Computed values

## cubic scandium oxide (Ia-3), scandium monovacancy (VSc), charge -3, on the Sc site with 6 O at 2.12 Å, atom: Sc with 6 O at 1.99 to 2.23 Å, 3.2 Å from the defect
r2SCAN ΔSCF results
remark: such values missed their lab check, which had only other elements
core-level Sc 2p binding-energy shift (relative to the same site in the perfect crystal): -0.98 eV
core-level Sc 2p binding-energy shift (relative to the mean over Sc's sites in the perfect crystal): -1.01 eV
initial-state part of the Sc 2p shift (relative to the same site in the perfect crystal): -0.97 eV
final-state (screening) part of the Sc 2p shift (relative to the same site in the perfect crystal): -0.01 eV